First-principles data

1. AcSi2H (P3m1): r2SCAN net spin moment 0.00 μB/atom
2. As1 H1 Mg3 (Pm-3m): r2SCAN formation enthalpy -0.07 eV per atom
3. B4 Sb1 Ti3 (P-6m2): r2SCAN ρ_ph(300 K) along the best-conducting direction (r2SCAN) 16.05 μΩ·cm, resistivity anisotropy ρ_max/ρ_min (r2SCAN) 2.63, Ziman resistivity ρ_e-ph at T = 77 K (r²SCAN) 2.71 μΩ·cm, r2SCAN phonon-limited TCR at 300 K 0.40 % per K, Drude transport lifetime τ_tr at T = 300 K 14.4 fs, intraband plasma energy at the r2SCAN level 4.10 eV
4. Al1 Si5 Tc1 W2 (Fmm2): r2SCAN calculated density 8.72 g cm⁻³, E_compound − E_competing phases 30 meV per atom, cohesive energy 5.86 eV per atom, density of states at the Fermi level 0.07 per eV per atom
5. TlPbSCl (P-1): HSE06 theoretical E_gap 1.85 eV
6. TaNbB4 (Pmmm): r2SCAN volume 9.2 Å3/atom
7. As1 N1 Zr2 (R-3m): r2SCAN volume 15.9 Å3/atom
8. Hg1 Mg1 P2 S6 (R3): HSE06 theoretical E_gap 2.64 eV
9. Ag4PbSI4 (P63mc): HSE06 with spin-orbit coupling offset of the smallest direct gap above the band gap from the HSE06 hybrid functional with spin-orbit interaction 0.00 eV, ΔE_valley (VBM, HSE06) 0.000 meV
10. Ce1 Cl6 Li2 (P-31m): r2SCAN+rVV10 formation enthalpy -2.20 eV per atom
11. Al1 B1 Be1 (F-43m): r2SCAN+rVV10 calculated density 2.57 g cm⁻³, cohesive energy 4.73 eV per atom, density of states at the Fermi level 0.015 per eV per atom
12. Sb1 Te4 Tl1 Zn2 (P-3m1): r2SCAN high-frequency relative permittivity 13.60